We ran rev-vdW-DF2 on Ir(EtCp)(CO)2 adsorbed on Ir(111) precovered with 5.6 NH per nm² (lateral cell area: 1.61 nm²) (remark: the layer rearranges into a higher form than its reference, and a lower one may exist; an adsorbate's ring lies on the surface, and has nearly left its metal; the layer has a lower arrangement that the search missed; the search may have missed a lower arrangement of the layer) and found that its shortest bond from adsorbate Ir to surface Ir is 2.59 Å, its shortest bond from adsorbate C to surface Ir is 1.98 Å, its longest C-C bond length within the adsorbate is 1.54 Å, its longest Ir-C bond length within the adsorbate is 2.14 Å and its longest C-O bond length within the adsorbate is 1.20 Å.